DFT results

Formula & Symmetry & Theory & Result & measured \\
\hline
Sr$_{3}$SiO$_{5}$ & I4/mcm & r2SCAN & density 4.83 g/cm³; cohesive energy 5.91 eV/atom & - \\
LaTe$_{2}$ (lanthanum telluride) & Pma2 & r2SCAN & density 6.69 g/cm³; energy above competing phases -6 meV/atom; cohesive energy 4.45 eV/atom; states at Fermi level 0.05 per eV per atom & LaTe2 (Fe2As structure, P4/nmm): density 6.82 g/cm³ \\
Y3Zr2N4 & C2/m & r2SCAN & density 6.09 g/cm³; energy above competing phases 42 meV/atom; cohesive energy 6.50 eV/atom; states at Fermi level 0.29 per eV per atom & - \\
Ce$_{3}$HfSb$_{5}$ (cerium hafnium antimonide) & P6$_{3}$/mcm & r2SCAN & density 8.02 g/cm³; energy above competing phases -22 meV/atom; cohesive energy 4.57 eV/atom; states at Fermi level 0.55 per eV per atom & - \\
Sr$_{3}$MoO$_{6}$ (strontium molybdenum oxide) & Cmc2$_{1}$ & r2SCAN & density 4.15 g/cm³; energy above competing phases 122 meV/atom; cohesive energy 5.56 eV/atom & - \\
MgSbF$_{5}$ & P$\bar{1}$ & r2SCAN+rVV10 & density 4.14 g/cm³; cohesive energy 4.31 eV/atom & - \\
NbCdO$_{3}$Cl & Pnma & r2SCAN+rVV10 & density 4.88 g/cm³; energy above competing phases 85 meV/atom; cohesive energy 5.25 eV/atom & - \\
CsCu$_{3}$TiSe$_{4}$ (cesium copper titanium selenide) & P2$_{1}$/m & r2SCAN+rVV10 & density 5.28 g/cm³; energy above competing phases -10 meV/atom; cohesive energy 4.08 eV/atom & - \\